Calculated properties

1. amorphous InGaZnO4 (cooled at 3 K/ps), Ga atom (bonded to 5 O; 2.14 Å from the defect) at an O vacancy (charge +2; the missing O was bonded to 3 Ga; nearest metals Ga at 1.7 Å, Ga at 2.1 Å, Ga at 2.7 Å, Ga at 2.7 Å and In at 3.3 Å): r2SCAN (remark: such values missed their lab check; a learned potential made the glass; includes a lasting rearrangement of the glass) quadrupole interaction constant C_Q of the ⁷¹Ga nucleus -22.5 MHz, electric field gradient asymmetry parameter 0.71